DFT results

A surface F atom (bonded to Al; 0.1 Å below the adsorbate-free surface's top heavy atom; one of 5 alike) beside intact adsorbed HNMe2 on AlN (0001) face with adsorbed fluorine (F/top-layer Al atomic ratio = 0.75) (coverage 1.00 per nm²) was studied in r2SCAN+rVV10 (remark: the slab has an unscreened polarization field; a bond of the surface opens), where its F–Al bond length equals 1.66 Å.